First-principles data

Calculations on a C atom (in C8H24HfN4; bonded to 3 H and N; C-N 1.44 Å; one of 6 alike) of reacted Hf(NMe2)4 (turned into C8H24ClHfN4 (with Cl from the slab, on Si)) on Cl-terminated Si0.5Ge0.5(100)-(2×1) (one Cl per dimer atom) (coverage 0.82 per nm²) with r2SCAN+rVV10 (remark: one random arrangement of the alloy; other products may be lower) yield a min. C-H bond distance of 1.09 Å, a max. C-H bond distance of 1.10 Å and a height z (z = 0 at the top heavy atom of the adsorbate-free surface) of 3.5 Å.

Calculations on a C atom (bonded to 3 H and N; C-N 1.49 Å) of intact adsorbed Zr(NEtMe)4 on pristine β-Si3N4(0001) (coverage 0.67 per nm²) with r2SCAN+rVV10 (remark: the surface is metastable, as it has a lower form; partly dissociated, with a bond stretched by over 18%) yield a min. C-H bond distance of 1.08 Å, a max. C-H bond distance of 1.09 Å and a height z (z = 0 at the top heavy atom of the adsorbate-free surface) of 1.7 Å.

Calculations on a C atom (in C2H6N; bonded to 3 H and N; one of 2 alike) of reacted Sn(NMe2)4 (split into C6H18N3Sn (on In) and C2H6N (on P)) on clean InP(110) surface (coverage 0.68 per nm²) with r2SCAN+rVV10 (remark: other products may be lower) yield a min. C-H bond distance of 1.09 Å, a max. C-H bond distance of 1.11 Å, a C-N bond distance of 1.45 Å and a height z (z = 0 at the top heavy atom of the adsorbate-free surface) of 1.5 Å.

With r2SCAN+rVV10, we obtain for a C atom (bonded to 3 H and Al, and to Hf of the surface) of intact adsorbed AlMe2(OiPr) on clean m-HfO2(-111) (coverage 0.76 per nm²) a min. C-H bond distance of 1.09 Å, a max. C-H bond distance of 1.10 Å, a C-Al bond distance of 2.02 Å, a bond length between adsorbate C and surface Hf of 2.83 Å and a height z (z = 0 at the top heavy atom of the adsorbate-free surface) of 1.9 Å.

Calculations on a C atom (in CH3; bonded to 3 H, and to 3 W of the surface; one of 3 alike) of the adsorbed product of the step AlMe* → Al* + Me* (earlier: AlMe3 monomer dissociates at its bond to Me, then the fragment gives Me to the face) on W(110) (clean surface) (coverage 0.88 per nm²) with r2SCAN+rVV10 (remark: the product may have lower forms) yield a min. C-H bond distance of 1.11 Å, a max. C-H bond distance of 1.12 Å, a shortest C–W bond length to the surface of 2.28 Å, a d_max(C–W_surf) of 2.44 Å and a height z (z = 0 at the top heavy atom of the adsorbate-free surface) of 1.7 Å.

Calculations on a C atom (bonded to 2 H and 2 C; one of 2 alike) of intact adsorbed Mg(EtCp)2 on (0001)-oriented α-Al2O3 with its surface hydroxylated to 15.3 bridging OH per nm² (coverage 0.73 per nm²) with r2SCAN+rVV10 (remark: partly dissociated, with a bond stretched by over 18%) yield a min. C-H bond distance of 1.09 Å, a max. C-H bond distance of 1.10 Å, a minimum bond distance r_min(C–C) of 1.50 Å, a maximum bond distance r_max(C–C) of 1.53 Å and a height z (z = 0 at the top heavy atom of the adsorbate-free surface) of 3.8 Å.

With r2SCAN+rVV10, we obtain for a C atom (bonded to 3 H and N; one of 4 alike) of intact adsorbed Hf(NEtMe)4 on clean (100) facet of the cubic polymorph of TaN (distorted structure) (coverage 0.65 per nm²) (remark: the thin slab distorts; the surface is metastable, as it has a lower form) a min. C-H bond distance of 1.09 Å, a max. C-H bond distance of 1.10 Å, a C-N bond distance of 1.47 Å and a height z (z = 0 at the top heavy atom of the adsorbate-free surface) of 2.3 Å.

With r2SCAN+rVV10, we obtain for a C atom (in C3H9Si; bonded to 3 H and Si; one of 3 alike) of the adsorbed product of the step SiHMe3 → SiMe3* + H* on Pt(111) (clean surface) (coverage 0.94 per nm²) (remark: the program warned about the relaxation's electronic state; the product may have lower forms) a min. C-H bond distance of 1.09 Å, a max. C-H bond distance of 1.10 Å, a C-Si bond distance of 1.87 Å and a height z (z = 0 at the top heavy atom of the adsorbate-free surface) of 3.2 Å.